Simulation summary

Calculations on the O_i^0 defect in tetragonal Al7As5Sb2 (I-4m2) (28-atom cell) with DD-r2SCANH yield a theoretical widest gap in the density of states around EF of 1.339 eV and a theoretical occupied-unoccupied gap of 1.339 eV. Calculations on the (101) surface plane of tetragonal Ti3Ir2Pt intermetallic (P4/mmm) (11.1 Å film) with GGA-PBEsol yield a surface formation energy of 2.61 J/m^2. Calculations on the (100) surface plane of orthorhombic MoRh2 intermetallic (Pnma) (7.1 Å film) with HSE yield a work function φ of 4.65 eV. With PBEsol+D3(BJ), we obtain for the cubic Li2S (110) surface (10.1 Å film) an ionisation energy of 5.39 eV.